r²SCAN run on pyrochlore calcium pyroantimonate, element: O finished: avg. screening shift (O 1s) = 1.76 eV
r²SCAN run on Bi2O3 (space group P-421c), element: O finished: avg. screening shift (O 1s) = 0.81 eV